* Sn at the (10-13)[1-210] symmetric tilt grain boundary of hcp Ru, area per solute atom of 0.67 nm²: PBEsol (remark: the same calculation in r2SCAN missed its lab check) E_seg at the most favorable segregation site, relative to a substitutional site in bulk Ru (negative if bound) -0.85 eV